1. TiNbC₂(110) surface in #123, film thickness 11.0 Å: DFT (PBE) work function 3.8 eV
2. ordered Cd₀.₈Zn₀.₂Se in #119, P_Se defect (site 1 of 3), 10% P substitution: WC (remark: doubtful) net spin moment of the cell 0.334 μB, largest spin moment on one atom 0.139 μB
3. Ag2CuAl in P3m1: PET-OMat-S (machine-learned potential) volume 16 Å³/atom
4. alpha-Zr in P63/mmc, Nb substituting for Zr, 1 in 36: r2SCAN meta-GGA lattice constant a 3.237 Å, lattice constant c 5.143 Å, mean distance from the doped site to its 12 nearest neighbours 3.173 Å, change in volume per atom -0.729 %